{"formula": "LaYRu₂Zn", "sg": "No. 44", "case": "Ru_La⁰, relative to the pure elements, supercell of 30 atoms", "xc": "r2SCAN meta-GGA", "formation energy [eV]": 2.61}